DFT results

We ran DD-r²SCAN on an interstitial Mo atom (Mo$_\text{i}$) in monoclinic hafnium dioxide (P2$_{1}$/c) (μ$_{tot}$(q = 0) = 0 μB, μ$_{tot}$(q = -1) = 1 μB, q = 0 in a metastable atomic configuration) (remark: a lower electronic state was found; the carrier changes its orbital on the way; from an extrapolated curve; such barriers missed their lab check, and real ones can be far lower) and found that its classical barrier for electron capture at charge state 0 (configuration-coordinate diagram) is 0.00 eV.
When an interstitial Au atom (Au$_\text{i}$) in alpha-quartz silicon dioxide (μ$_{tot}$(q = +2) = 1 μB, μ$_{tot}$(q = +1) = 0 μB) is calculated with DD-r²SCAN (remark: such barriers missed their lab check, and real ones can be far lower), the classical hole capture barrier at charge +1 from the configuration coordinate diagram is 0.28 eV and the Marcus barrier for hole capture in charge state +1 is 0.20 eV.
We ran DD-r²SCAN on interstitial Ir in β-Si3N4 (P63/m) (net spin 1 μB at charge 0 and 0 μB at charge -1) (remark: such barriers missed their lab check, and real ones can be far lower) and found that its classical barrier for electron capture at charge state 0 (configuration-coordinate diagram) is 1.12 eV, its electron capture barrier from Marcus theory (initial charge state 0) is 0.32 eV and its Marcus barrier for hole capture in charge state -1 is 0.99 eV.
We ran HSE06 hybrid DFT on In on Ga's site next to a vacancy of N in wurtzite GaN (P63mc) (net spin 0 μB at charge +1 and 1 μB at charge 0) (remark: such barriers missed their lab check, and real ones can be far lower) and found that its classical barrier for electron capture at charge state +1 (configuration-coordinate diagram) is 0.10 eV and its classical hole capture barrier at charge 0 from the configuration coordinate diagram is 2.47 eV.